Simulation summary

Calculations on Zr6Fe7 [R-3m, No. 166] with r²SCAN yield an electrons per atom (filled shells, Zr 4d) of 3.2, a band centre from the Fermi level (filled shells, Zr 4d) of -1.84 eV, an electrons per atom (filled shells, Fe 3d) of 6.7 and a band centre from the Fermi level (filled shells, Fe 3d) of -2.47 eV.
Calculations on MnSiO3 garnet with r²SCAN+U yield an electrons per atom (filled shells, Mn 3d) of 5.2, a band centre from the valence band top (filled shells, Mn 3d) of -2.80 eV, an electrons per atom (filled shells, Si 3p) of 0.9, a band centre from the valence band top (filled shells, Si 3p) of -6.74 eV, an electrons per atom (filled shells, O 2p) of 5.2 and a band centre from the valence band top (filled shells, O 2p) of -4.77 eV.
Calculations on URhSn [P-62m] with r²SCAN yield an electrons per atom (filled shells, Sn 5s) of 1.2, a band centre from the Fermi level (filled shells, Sn 5s) of -7.95 eV, an electrons per atom (filled shells, Sn 5p) of 2.5 and a band centre from the Fermi level (filled shells, Sn 5p) of -3.08 eV.
With r²SCAN, we obtain for LaNiPdGa [R3m, No. 160] an electrons per atom (filled shells, Pd 4d) of 9.2, a band centre from the Fermi level (filled shells, Pd 4d) of -3.65 eV, an electrons per atom (filled shells, Ga 4s) of 1.2, a band centre from the Fermi level (filled shells, Ga 4s) of -7.02 eV, an electrons per atom (filled shells, Ga 4p) of 2.3 and a band centre from the Fermi level (filled shells, Ga 4p) of -2.85 eV.
With r²SCAN, we obtain for MnZn3Ga [C2/c] an electrons per atom (filled shells, Ga 4p) of 3.3 and a band centre from the Fermi level (filled shells, Ga 4p) of -3.95 eV.
Calculations on CuAuGa2Se4 [I-42m] with r²SCAN yield an electrons per atom (filled shells, Cu 3d) of 9.8, a band centre from the Fermi level (filled shells, Cu 3d) of -2.03 eV, an electrons per atom (filled shells, Au 5d) of 9.7, a band centre from the Fermi level (filled shells, Au 5d) of -3.61 eV, an electrons per atom (filled shells, Ga 4s) of 1.1 and a band centre from the Fermi level (filled shells, Ga 4s) of -7.91 eV.
With r²SCAN, we obtain for Sc4ZrPd [P4/mmm, No. 123] an electrons per atom (filled shells, Sc 3d) of 1.8, a band centre from the Fermi level (filled shells, Sc 3d) of -1.17 eV, an electrons per atom (filled shells, Zr 4d) of 3.3, a band centre from the Fermi level (filled shells, Zr 4d) of -1.08 eV, an electrons per atom (filled shells, Pd 4d) of 9.3 and a band centre from the Fermi level (filled shells, Pd 4d) of -3.73 eV.
With r²SCAN, we obtain for Co2RuGa3 [P4/mmm, No. 123] an electrons per atom (filled shells, Ga 4p) of 2.2 and a band centre from the Fermi level (filled shells, Ga 4p) of -4.43 eV.